formula; case; method; slab LUMO energy relative to vacuum after the reaction step (any gaseous product removed) [eV]
α-cristobalite SiO₂(101) slab with 4.9 single Si–OH groups per square nanometer of surface; "reaction O-InMe2* + H2Se → O-InMe(SeH)* + CH4 (co-reactant's ligand exchange; following O-H* + InMe3 → O-InMe2* + CH4; the grafted In is bonded to one O and one OH of the surface), periodic cell with a 1.63 nm² cross section"; HSE06-D3(BJ)//r2SCAN+rVV10; -1.56